Simulation summary

Formula & Case & Theory & Result \\
\hline
fourth intermediate in the aqueous cleavage of the Si-Si bond of SiF3-SiH2OH (a cluster model of silicon) by HF2⁻ & 3 further explicit waters, etchant at 1 mol/L, associative path; at this point: with the bond broken and a new group on the center & ωB97M-V/SMD//B3LYP-D4 & IAO-derived charge of the silicon center 2.01 e; charge of the departing Si atom in the intrinsic atomic orbital basis 0.16 e; Wiberg bond index of the newly formed Si–O bond 0.40 \\
second transition state of F⁻-induced Si-Si bond cleavage in the Si cluster model SiH(SiH₃)₂-SiH₃ in aqueous solution & 1 further explicit water, etchant at 1 mol/L, associative path; at this point: Si-Si breaks & ωB97M-V/SMD//B3LYP-D4 & IAO-derived charge of the silicon center 0.71 e; charge of the departing Si atom in the intrinsic atomic orbital basis -0.28 e \\
the second transition state in the aqueous cleavage of the Si-Ge bond of SiH2(OH)-GeH3 (a cluster model of SiGe) by water (helped by H3PO4) & 3 further explicit waters, etchant at 1 mol/L, direct path with no adduct; at this point: H transfer & ωB97M-V/SMD//B3LYP-D4 & IAO-derived charge of the silicon center 1.39 e; charge of the departing Ge atom in the intrinsic atomic orbital basis -0.18 e \\
the third transition state in the aqueous cleavage of the Si-Si bond of SiHF-Si on an edge of a ten-atom cage cut from silicon and capped with H, as on a (100) face (a cluster model of silicon) by water (helped by NH3) & 3 further explicit waters, etchant at 1 mol/L, associative path; at this point: H transfer & ωB97M-V/SMD//B3LYP-D4 & IAO-derived charge of the silicon center 1.29 e; charge of the departing Si atom in the intrinsic atomic orbital basis -0.21 e \\
second intermediate in the aqueous cleavage of the Si-Si bond of SiF3-SiF3 (a cluster model of silicon) by OH⁻ & 3 further explicit waters, etchant at 1 mol/L, associative path; at this point: with the bond broken and a new group on the center & ωB97M-V/SMD//B3LYP-D4 & IAO-derived charge of the silicon center 2.11 e; charge of the departing Si atom in the intrinsic atomic orbital basis 0.95 e; Wiberg bond index of the newly formed Si–O bond 0.86 \\